DFT results

According to HISS, tetragonal Ti3GaC (1 0 0) (space group P4/mbm) (8.7-Å-thick slab) has a DOS within ~0.2 eV of EF of 0.429 states/eV per atom.
According to SevenNet-l3i5 (machine-learned potential), B substituting for C in Yb2CN2O2 (space group P-3m1) (1 in 4) has a substitutional energy of 0.80 eV.